First-principles data

trigonal hafnium zirconium iridium antimonide (Hf$_3$Zr$_3$IrSb$_2$) (space group P31m, no. 157), neutral Zr antisite on the Hf site, 27-atom host supercell, chemical potentials taken from the elemental phases by r²SCAN+SOC (remark: doubtful: it includes the strain energy of another functional's geometry) => formation energy E$_f$ -0.06 eV
monoclinic Rb$_2$OsO$_2$F$_4$ (space group C2/m, no. 12) by HSE06 (remark: doubtful) => calculated largest E$_g$ near the Fermi energy 3.192 eV